{"formula": "CaLaCrVO6", "sg": "Pc", "xc": "harmonic phonons in HSE06 (with PBEsol+U's Born charges)", "root-mean-square displacement of V along one axis at 298 K by HSE06 [Å]": 0.057, "mean frequency of V's vibrations by HSE06 [cm⁻¹]": 323}